crystal	symmetry	case	theory	remark	result
bare Co(0001)	-	reaction Mo(MeCp)(CO)2(NO) → C8H6MoNO3* + H* (by C-H scission; Mo(MeCp)(CO)2(NO) = dicarbonyl(methylcyclopentadienyl)(nitrosyl)molybdenum), 0.84 nm² cell, gas at 10 Pa	transition-state theory on rev-vdW-DF2//r2SCAN+rVV10	this method missed its lab check on sticking probabilities; other bonds change too; with estimated vibrations	log10 of the rate constant of the reaction from the adsorbed state in s⁻¹ (250 °C) 2.9
Co at the Ru(0001)/TiN(001) coincidence interface	-	one impurity atom per 1.01 nm², near-coincidence match of 16:11 surface cells, in-plane rotation 4.3°, misfit accommodated by straining TiN 3.1% and -0.2%	RPBE	not checked against measurements; an idealized interface, with no sites tried inside the TiN	segregation energy from a substitutional site in bulk Ru (negative if bound) (most stable site) -0.88 eV
the gas-phase reaction Si(OMe)4 → SiH(OMe)3 + HCHO	-	-	PBE0-D3(BJ)	-	magnitude of the transition state's imaginary frequency 424 cm-1; C-H distance in the transition state (breaking bond) 1.445 Å; Si-O distance in the transition state (breaking bond) 2.239 Å; Si-H distance in the transition state (forming bond) 1.580 Å
α-cristobalite SiO2(101) surface with 4.9 single silanol groups per nm²	-	Si atom (in C8H11O2Si; bonded to 2 O and C, and to O of the surface) of the adsorbed product of the step O-H* + SiPh(OMe)3 → O-SiPh(OMe)2* + MeOH, surface coverage 0.61 nm⁻²	r2SCAN ΔSCF on r2SCAN+rVV10 geometries	its lab check passed, but had no case like this; the product may have lower forms	core-level Si 2p3/2 binding energy (from the vacuum level of the adsorbate-free surface, calibrated to one measured line) 107.88 eV; core-level Si 2p3/2 binding-energy shift (relative to the substrate's own line) -0.76 eV; initial-state part of the Si 2p3/2 shift (relative to the substrate's own line) -0.50 eV; final-state (screening) part of the Si 2p3/2 shift (relative to the substrate's own line) -0.26 eV
reaction AlOI(g) → AlO(g) + I(g)	-	-	r2SCAN-D4//ωB97X-D3(BJ)	not checked against measurements	bond dissociation energy at 0 K 2.95 eV
gas-phase dissociation RhMe3 → RhMe2 + CH3	-	-	PBE0-D3(BJ)//ωB97X-D3(BJ)	not checked against measurements	bond dissociation energy at 0 K 2.38 eV
amorphous HfO2 with 6.7 OH per 100 Å² of surface	-	reaction O-H* + MoF6 → O-MoF5* + HF (with that O pulled off the surface), A = 1.19 nm² per cell	optB88-vdW//r2SCAN+rVV10	not checked against measurements; one patch of a glass that a learned potential made; other bonds change too	reaction energy (from the separated reactants to the adsorbed products) -1.89 eV; reaction energy (from the separated reactants to the separated products) -1.18 eV; desorption energy of the gaseous product 0.71 eV
amorphous In-Zn mixed oxide with a molar In-to-Zn ratio of 1:3	-	O atom (bonded to 1 In and 3 Zn; 3.38 Å from the defect) at an O vacancy (charge 0; the missing O was bonded to 3 In and 1 Zn; nearest metals In at 2.0 Å, In at 2.0 Å, In at 2.7 Å, Zn at 2.7 Å and Zn at 2.9 Å)	HSE06 on r2SCAN geometries	such values missed their lab check; a learned potential made the glass; it may ionize in a larger cell; the sign means little, as η is near 1	quadrupole coupling C_Q of ¹⁷O -2.94 MHz
gas-phase reaction Ru(CO)4(PF3) → Ru(CO)4 + PF3	-	-	a collision-limit estimate on CCSD(T)//PBE0-D3(BJ)	not checked against measurements	log10 of an upper bound on the high-pressure rate constant in s⁻¹ (200 °C) 3.0; log10 of an upper bound on the high-pressure rate constant in s⁻¹ (300 °C) 5.7; log10 of an upper bound on the high-pressure rate constant in s⁻¹ (400 °C) 7.6
gas-phase ion-pair formation e⁻ + MoO2MeCl → MoO2Cl⁻ + CH3⁺ + e⁻	-	-	PBE0-D3(BJ)//ωB97X-D3(BJ)	not checked against measurements; a ground state's spin is unsure	thermochemical threshold energy at 0 K 10.47 eV
wurtzite gallium mononitride	-	complex of a missing Ga atom and a missing N atom, overall spin moment 1 μB when the defect charge is -1, 0 μB when it is -2	DD-r2SCAN + one-dimensional multiphonon theory with HSE06 coupling	from an extrapolated curve; other routes probably dominate; such values missed their lab check badly, and real capture can be far faster	direct multiphonon capture cross-section at 300 K (hole capture at charge -2) 8.8e-22 cm²
anti-CdI2-type dititanium monoxide	P-3m1	at the r2SCAN equilibrium geometry	PBEsol + Boltzmann transport with a constant relaxation time	the same calculation in r2SCAN missed its lab check on Hall coefficients for a constant mean free path; a component's sign depends on the scattering that is assumed	ordinary weak-field Hall coefficient at 295 K (negative if electron-like) (field along a) -4.75 ×10⁻¹⁰ m³/C; ordinary weak-field Hall coefficient at 295 K (negative if electron-like) (field along c) -2.79 ×10⁻¹⁰ m³/C; ordinary weak-field Hall coefficient at 295 K (negative if electron-like) (averaged over directions) -4.10 ×10⁻¹⁰ m³/C
O vacancy in amorphous Al2O3 stack with TaN(001) electrodes and 4.8 extra O per nm²	-	in a-Al2O3, 9.5 Å from the outermost atomic plane of the electrode at interface 1, coordinated by 2 Al, 8.0×10¹³ cm⁻²	HSE06	one site in one model	charge state at the electrode's Fermi level 0.00 e; shortest distance across the vacancy, Al-Al 2.69 Å
amorphous SiO2 (OH/Si = 1/6, modeled as Si36O75H6)	-	one CO2 molecule, at the transition state in the bottleneck of one simulation cell, within a ring of 10 Si and 10 O, centered 2.44 Å from the nearest atom of the unperturbed glass, shortest contact C···O 2.59 Å	r2SCAN+rVV10	the glass is a bond-switching model	harmonic wavenumber of the guest with the glass held still (highest mode) 2430 cm-1; harmonic wavenumber of the guest with the glass held still (2nd highest mode) 1360 cm-1; harmonic wavenumber of the guest with the glass held still (3rd highest mode) 630 cm-1; harmonic wavenumber of the guest with the glass held still (4th highest mode) 620 cm-1; harmonic wavenumber of the guest with the glass held still (5th highest mode) 230 cm-1; harmonic wavenumber of the guest with the glass held still (6th highest mode) 220 cm-1
the reaction CH2OH* → CHOH* + H* on Si-terminated PtSi(011) (axes b < a < c)	-	-	r2SCAN+rVV10//rev-vdW-DF2	not checked against measurements	reaction energy (each species adsorbed separately) 0.31 eV
a regular Ga-O bond near the interface of Al2O3 on GaN(0001)	-	0.1 Å into the amorphous Al2O3 from interface 1, the Ga face, (0001), of GaN against Al2O3, total charge 0, reaction: Ga-O + H2 → Ga-H + H-O	HISS + transition-state theory with a kT/h prefactor	one path at one site in one model; not checked against measurements	log10 of the zero-point-corrected forward rate per second (at 125 °C) 1.8; log10 of the zero-point-corrected forward rate per second (at 400 °C) 6.6; log10 of the zero-point-corrected reverse rate per second (at 125 °C) 8.9; log10 of the zero-point-corrected reverse rate per second (at 400 °C) 10.8